With DFT (r2SCAN), we obtain for the complex formed by a Be-on-Si substitution and an Al-on-Si substitution in 4H-silicon carbide (lowest formation energy configuration for each q) (remark: the pair may not be bound; not checked against measurements) a lowest eigenvalue of the elastic dipole tensor in charge state -2, with the Fermi level at the VBM (positive for lattice expansion) of 0.7 eV, a middle of the three eigenvalues of the elastic dipole P, charge state q = -2, Fermi level pinned at the VBM, P > 0 for expansion of 3.8 eV and a highest elastic dipole principal value for the defect with charge -2, Fermi level at the top of the valence band (expansion positive) of 10.2 eV.
With DFT (r2SCAN), we obtain for the complex formed by the H interstitial and a Ba-on-Hf substitution in monoclinic hafnia (lowest formation energy configuration for each q) (remark: not checked against measurements) a lowest eigenvalue of the elastic dipole tensor in charge state -1, with the Fermi level at the VBM (positive for lattice expansion) of 16.8 eV, a middle of the three eigenvalues of the elastic dipole P, charge state q = -1, Fermi level pinned at the VBM, P > 0 for expansion of 30.5 eV and a highest elastic dipole principal value for the defect with charge -1, Fermi level at the top of the valence band (expansion positive) of 35.0 eV.
Calculations on the complex formed by a missing O atom and a S-on-O substitution in quartz (silicon dioxide) [P3_221] (lowest formation energy configuration for each q) with DD-r2SCAN (remark: not checked against measurements) yield a P_min (q = 0), lowest principal value of the elastic dipole tensor P_ij (P > 0 for expansion) of -7.5 eV, a median of the three elastic dipole tensor eigenvalues for the defect with charge 0 (positive when the crystal tends to expand) of 3.2 eV and a maximum eigenvalue of the elastic dipole tensor P_ij for q = 0 (positive = expansive) of 12.0 eV.
With DFT (r2SCAN), we obtain for the complex formed by a Si-on-Al substitution and a Ge-on-Al substitution in α-aluminum oxide (lowest formation energy configuration for each q) (remark: the pair may not be bound; not checked against measurements) a lowest eigenvalue of the elastic dipole tensor in charge state +2, with the Fermi level at the VBM (positive for lattice expansion) of -5.6 eV, a middle of the three eigenvalues of the elastic dipole P, charge state q = +2, Fermi level pinned at the VBM, P > 0 for expansion of -5.6 eV and a highest elastic dipole principal value for the defect with charge +2, Fermi level at the top of the valence band (expansion positive) of 11.1 eV.